Calculated properties

Pr2Mn2OsB5 (space group C2)
functional: PBE
E_form: -0.38 eV atom⁻¹

Cd2AsI (space group R-3m)
functional: LDA
E_form: -0.30 eV atom⁻¹

Co3Sn2S2 (space group R-3m), FM spin arrangement
functional: PBE
E_form: -0.34 eV atom⁻¹

VW3 (space group Cmmm)
functional: optB88-vdW
E_form: -0.06 eV atom⁻¹

LiPb (space group Fd-3m)
functional: MACE-MPA-0 (machine-learned potential)
E_form: -0.16 eV atom⁻¹
measured: LiPb (ζ): formation enthalpy = -61.2 kJ/mol

CuRuSeTe (space group R3m)
functional: PET-OMat-S (machine-learned potential)
E_form: 0.12 eV atom⁻¹

NbMo2N3 (space group P-6m2)
functional: PET-MAD-S 1.6 (machine-learned potential)
E_form: -0.72 eV atom⁻¹

Ga3AsSb2 (space group Imm2)
functional: r²SCAN
E_form: -0.29 eV atom⁻¹

hafnium germanate (HfGeO4) (space group P-4m2)
functional: r²SCAN
E_form: -2.52 eV atom⁻¹

KLi2AuO2 (space group I4mm)
functional: PBEsol+D3(BJ)
remark: doubtful: it includes the strain energy of another functional's geometry
E_form: -1.27 eV atom⁻¹

TiSnS4 (space group Imma)
functional: PBE
E_form: -0.76 eV atom⁻¹

AgCu2In (space group F-43m)
functional: MACE-MPA-0 (machine-learned potential)
E_form: 0.09 eV atom⁻¹